Calculated properties

IrAu4Zn5 (space group P4/mmm, #123) by r2SCAN → mean interband ε2 from 800 to 2500 nm 41
V2CAs MAX phase by r2SCAN (remark: metallic, and in good metals electrons carry most of the heat) → electronic thermal conductivity by Wiedemann Franz at 300 K 25 W/(m K), bulk over shear modulus 1.66, longitudinal sound speed 7.64 km/s, transverse sound speed 4.41 km/s, mean sound speed 4.90 km/s, Debye temperature 641 K, minimum lattice thermal conductivity 1.8 W/(m K) [measured: Debye temperature = 444 K (211 MAX phase, calorimetric)]
CuAs2Cl (space group R3m) by r²SCAN+rVV10 → nearest neighbours (Cu–Cl) 2.33 Å, nearest neighbours (As–As) 2.51 Å
SrMg4Ir (space group Pmma) by r2SCAN (remark: metallic, and in good metals electrons carry most of the heat) → bulk over shear modulus 1.69, longitudinal sound speed 4.13 km/s, transverse sound speed 2.38 km/s, mean sound speed 2.64 km/s, Debye temperature 271 K, minimum lattice thermal conductivity 0.59 W/(m K)